Simulation summary

## Ge2MnSe4 (C2/m), 120° spiral magnetic order
HSE06 results
largest atomic spin magnetic moment: 3.926 Bohr magnetons